MgGeSi$_2$O$_6$ (R3) by DFT (PBE) => energy of formation -2.29 eV per atom
B2NP (Amm2) by GFN1-xTB (tight binding) (remark: doubtful) => hole mass (harmonic mean over directions) 0.547 m_e
BiSH (P4/nmm) by PBE+D3 => mean electron mass 0.17 electron masses
iridium oxide (P4$_2$/mnm), +1.5% biaxial strain in the (110) plane by DFT (PBE) (remark: without LO-TO splitting) => top optical phonon 709 cm⁻¹ [measured: unstrained IrO2 (rutile, P42/mnm): highest zone-centre phonon 752 cm⁻¹ (A1g, highest of Raman-active modes only, Raman scattering)]
TiMo$_4$N$_5$ (R-3m) by DFT (PBEsol) => volume 9.7 Å³ per atom
sinoite (disilicon dinitride oxide) by DFT (PBE) => lowest optical phonon at the zone centre (negative if imaginary) 174.9 cm⁻¹, mean electronic relative permittivity 3.362, long-wavelength refractive index (mean over directions) 1.833 [measured: refractive index 1.74 (sinoite, at 589 nm, least principal value)]
ordered In$_{0.5}$Ga$_{0.5}$Sb$_{0.5}$As$_{1.5}$ (P3m1) by DFT (PBE) => lowest optical phonon at the zone centre (negative if imaginary) 43.23 cm⁻¹
Ge2Sc2Te5 (P-3m1) by HSE06 hybrid DFT => calculated smallest direct gap 1.037 eV
ordered PbZr$_{0.5}$Ti$_{0.5}$O$_3$ (P4mm), +2.4% biaxial strain in the (001) plane by DFT-LDA => energy relative to the unstrained cell 10.02 meV/atom, mean in-plane stress, positive in tension 5.285 GPa
Sn3Si5 (P-43m) by PET-OMAD-S (machine-learned potential) => bulk modulus 64 GPa
Sr2SnNbO6 (Pmm2) by SevenNet-0 (machine-learned potential) (remark: doubtful; without LO-TO splitting) => top optical phonon 618 cm⁻¹
calcium carbonate (Pnma), +2.4% biaxial strain in the (001) plane by SCAN => mean electron mass 1.40 electron masses
κ-AlCo$_3$C by DFT (PBEsol) => volume 10.0 Å³ per atom
chromium(III) oxychloride, ultrathin sheet by BLYP => electron affinity 4.90 eV
PtTiTe$_4$ (P2/m) by r2SCAN meta-GGA => density of states within about 0.2 eV of the Fermi level 0.449 states/eV per atom, spin polarisation near the Fermi level 39.79 %, largest spin moment on one atom 0.252 μB
SC16 aluminum arsenide by LDA+SOC (remark: doubtful: it includes the strain energy of another functional's geometry) => energy of formation -0.34 eV per atom [measured: AlAs (F-43m): formation enthalpy -27.8 kcal/mol (298 K)]